Computed values

WMo2Se6 (space group #187) by r2SCAN+rVV10 -> Mo–Se nearest-neighbor distance 2.53 Å, W–Se nearest-neighbor distance 2.53 Å